First-principles data

Within TASK, In2B6N5P3 (space group P3m1) is found to have a calculated VBM–CBM gap of 0.0 eV.
Within mTASK, MgMnSe₂ (space group P4̄m2) (under biaxial strain of +2% in the (001) plane) (remark: doubtful: the cells may be in different spin or electronic states, so their differences needn't come from the stated change) is found to have an electron effective mass of 0.22 m₀.
Within CAM-B3LYP, ZnNiO2 (space group Pmmm) is found to have a net spin moment of 0.0 Bohr magnetons per atom.
Within HSE06+D3, alpha-oxygen (space group C2/m) (pressure: 4.5 GPa) is found to have an average volume per atom of 13 Å3/atom.
Within GGA-PBEsol, TlYbO2 (space group R-3m) is found to have an electron effective mass of 0.61 m₀.
CaMn₃SiGe₃O₁₂ (space group R3̄) was studied in MS1 (remark: not the ground state), where its calculated VBM–CBM gap equals 0.8 eV.
Within GGA-PBEsol, Ag₂CuAu₉ (space group C2/m) (under biaxial strain of +0.75% in the (100) plane) is found to have a calculated VBM–CBM gap of 0.0 eV.
Within GGA-PBEsol, Ta2NbWCo8 (space group P-4m2) is found to have a density of electronic states g(E) within roughly 0.4 eV on either side of the Fermi level of 1.517 states/eV per atom.
NaAlAsH (space group P6₃mc) was studied in GGA-PBEsol, where its Hill shear modulus equals 25.11 GPa, its isotropic Young's modulus in the Voigt–Reuss–Hill (VRH) scheme equals 61.47 GPa, its elastic modulus C11 equals 98.42 GPa, its elastic modulus C12 equals 30.57 GPa and its elastic modulus C13 equals 17.41 GPa.
Within rVV10, VI3 (space group C2/m) is found to have an average volume per atom of 35 Å3/atom.
Within PBEsol+DMFT, Lu2CuO4 (space group I4/mmm) is found to have a largest paramagnetic-state d-shell local moment at long times of 0.227 Bohr magnetons, a maximum short-time (τ = 0) d-shell moment of 0.800 Bohr magnetons and a m*/m_band of 2.059.
CsTiSe₂ (space group C2/c) (under biaxial strain of -2% in the (100) plane) was studied in HSE, where its average volume per atom equals 36 Å3/atom.